Computed values

1. a-InZnO (In:Zn = 5:1), Zn atom (neighbours O at 1.93, 2.01, 2.04, 2.16 and 2.26 Å; nearest metal Zn at 2.84 Å; 2.36 Å from the defect) at interstitial H (charge +1; as a hydroxyl; nearest metals Zn at 2.4 Å, In at 2.6 Å, Zn at 2.7 Å, In at 2.7 Å and In at 2.8 Å): HSE06 on r2SCAN geometries (remark: such values missed their lab check; a learned potential made the glass) ⁶⁷Zn quadrupole coupling constant (C_Q) -17.6 MHz, asymmetry parameter η of the electric field gradient tensor 0.41
2. amorphous In-Ga-Zn oxide (In:Ga:Zn = 10:1:1), Zn atom (bonded to 4 O and 1 H; to 5 O without the defect; 1.87 Å from the defect) at an O vacancy with one H 3.6 Å away (charge -1; as H on metal; the missing O was bonded to 3 In and 1 Zn; the metals nearest to the vacant site are In at 1.7 Å, In at 2.0 Å, In at 2.3 Å, In at 3.5 Å and In at 3.9 Å): LAK on r2SCAN geometries (remark: such values missed their lab check; a learned potential made the glass; it may ionize in a larger cell; metals trap two of the electrons, and in HSE06 such forms are almost never as stable as charge +1) ⁶⁷Zn quadrupole coupling constant (C_Q) 12.5 MHz
3. a-InZnO (In:Zn = 1:5), Zn atom (bonded to 4 O; 3.46 Å from the defect) at an O vacancy (charge +2; the missing O was bonded to 4 Zn; nearest metals Zn at 2.1 Å, Zn at 2.4 Å, Zn at 2.5 Å, Zn at 3.1 Å and Zn at 3.2 Å): r²SCAN (remark: such values missed their lab check; a learned potential made the glass; includes a lasting rearrangement of the glass) ⁶⁷Zn quadrupole coupling constant (C_Q) 23.0 MHz, asymmetry parameter η of the electric field gradient tensor 0.54
4. a-GaZnO (Ga:Zn = 1:1), Zn atom (bonded to 3 O and 1 H; to 4 O without the defect; 1.84 Å from the defect) at an O vacancy holding one H (charge -1; as H on metal; the missing O was bonded to 2 Ga and 2 Zn; nearest metals Ga at 1.7 Å, Zn at 2.1 Å, Ga at 2.3 Å, Zn at 2.4 Å and Zn at 2.8 Å): LAK on r2SCAN geometries (remark: such values missed their lab check; a learned potential made the glass; it may ionize in a larger cell; metals trap two of the electrons) ⁶⁷Zn quadrupole coupling constant (C_Q) 27.6 MHz
5. a-InZnO (In:Zn = 1:2), Zn atom (bonded to 4 O and 1 H; to 4 O without the defect; 1.70 Å from the defect) at an O vacancy holding one H (charge -1; as H on metal; the missing O was bonded to 4 Zn; nearest metals Zn at 1.6 Å, Zn at 1.6 Å, Zn at 1.8 Å, Zn at 2.1 Å and Zn at 3.3 Å): LAK on r2SCAN geometries (remark: such values missed their lab check; a learned potential made the glass; it may ionize in a larger cell; metals trap two of the electrons, and in HSE06 such forms are almost never as stable as charge +1) ⁶⁷Zn quadrupole coupling constant (C_Q) 21.1 MHz
6. a-GaZnO (Ga:Zn = 1:2), Zn atom (bonded to 4 O; 2.60 Å from the defect) at interstitial H (charge -1; as a hydroxyl; nearest metals Zn at 2.2 Å, Zn at 2.4 Å, Zn at 2.5 Å, Zn at 2.6 Å and Zn at 2.7 Å): HSE06 on r2SCAN geometries (remark: such values missed their lab check; a learned potential made the glass; metals trap two of the electrons, and in HSE06 such forms are almost never as stable as charge +1; includes a lasting rearrangement of the glass) ⁶⁷Zn quadrupole coupling constant (C_Q) 36.3 MHz
7. amorphous phase of In-Ga-Zn-O with 2:3:1 cation stoichiometry, Zn atom (bonded to 4 O and 1 H; to 5 O without the defect; 1.85 Å from the defect) at interstitial H (charge -1; as H on metal; nearest metals In at 1.8 Å, Zn at 1.9 Å, Ga at 2.3 Å, In at 2.6 Å and In at 3.5 Å): r²SCAN (remark: such values missed their lab check; a learned potential made the glass; usually not the lowest form at this charge; includes a lasting rearrangement of the glass) ⁶⁷Zn quadrupole coupling constant (C_Q) -18.6 MHz, asymmetry parameter η of the electric field gradient tensor 0.26
8. amorphous Ga-Zn oxide (Ga:Zn = 1:5), Zn atom (bonded to 3 O and 1 H; to 4 O without the defect; 1.68 Å from the defect) at an O vacancy with one H 2.1 Å away (charge -1; as H on metal; the missing O was bonded to 1 Ga and 2 Zn; the metals nearest to the vacant site are Ga at 1.4 Å, Zn at 1.7 Å, Zn at 1.7 Å, Zn at 2.9 Å and Ga at 3.2 Å): LAK on r2SCAN geometries (remark: such values missed their lab check; a learned potential made the glass; metals trap two of the electrons, and in HSE06 such forms are almost never as stable as charge +1; the sign means little, as η is near 1) ⁶⁷Zn quadrupole coupling constant (C_Q) -21.4 MHz
9. amorphous phase of In-Ga-Zn-O with 2:1:2 cation stoichiometry, Zn atom (neighbours O at 1.94, 1.97, 1.98 and 2.00 Å; nearest metal Ga at 3.00 Å; 2.6 Å from the defect) at interstitial H (charge +1; as a hydroxyl; nearest metals Ga at 2.5 Å, Ga at 2.5 Å, Zn at 2.6 Å, In at 2.7 Å and In at 2.7 Å): LAK on r2SCAN geometries (remark: such values missed their lab check; a learned potential made the glass; includes a lasting rearrangement of the glass) ⁶⁷Zn quadrupole coupling constant (C_Q) 24.2 MHz, asymmetry parameter η of the electric field gradient tensor 0.21
10. amorphous phase of In-Ga-Zn-O with 2:1:3 cation stoichiometry, Zn atom (bonded to 4 O; 2.75 Å from the defect) (the higher in coupling of 2 such) at interstitial H (charge +1; as a hydroxyl; nearest metals In at 2.5 Å, Zn at 2.6 Å, In at 2.6 Å, Zn at 2.7 Å and Zn at 2.8 Å): HSE06 on r2SCAN geometries (remark: such values missed their lab check; a learned potential made the glass) ⁶⁷Zn quadrupole coupling constant (C_Q) 19.3 MHz
11. amorphous phase of In-Ga-Zn-O with 5:1:6 cation stoichiometry, Zn atom (bonded to 4 O at 1.90 to 1.98 Å), melt-quench model no. 6, without defects: LAK on r2SCAN geometries (remark: such values missed their lab check; a learned potential made the glass) ⁶⁷Zn quadrupole coupling constant (C_Q) 18.5 MHz
12. a-InZnO (In:Zn = 1:3), Zn atom (neighbours O at 2.00, 2.02 and 2.08 Å; H at 1.62 Å; nearest metal Zn at 2.68 Å; 1.62 Å from the defect) at an O vacancy with one H 3.0 Å away (charge -1; as H on metal; the missing O was bonded to 1 In and 3 Zn; the metals nearest to the vacant site are Zn at 1.4 Å, Zn at 1.5 Å, In at 2.1 Å, Zn at 2.5 Å and Zn at 3.2 Å): LAK on r2SCAN geometries (remark: such values missed their lab check; a learned potential made the glass; it may ionize in a larger cell; metals trap two of the electrons, and in HSE06 such forms are almost never as stable as charge +1) ⁶⁷Zn quadrupole coupling constant (C_Q) 28.8 MHz, asymmetry parameter η of the electric field gradient tensor 0.31